First-principles data

We ran LC-ωPBE on LiCuAl₂Se₄ [I4̄] and found that its lowest optical phonon at the zone centre (negative if imaginary) is 73.00 cm⁻¹.

We ran LDA on tin monotelluride [Pnma] and found that its lowest optical phonon at the zone centre (negative if imaginary) is 19.20 cm⁻¹.

We ran PET-OMat-S (machine-learned potential) on InZn₂ [I4/mmm] and found that its lowest optical phonon at the zone centre (negative if imaginary) is 40.88 cm⁻¹.

We ran r2SCAN on Rb₂PdF₅ [P4/mmm] ((100)-plane biaxial strain: -2.4%) and found that its lowest optical phonon at the zone centre (negative if imaginary) is 64.64 cm⁻¹.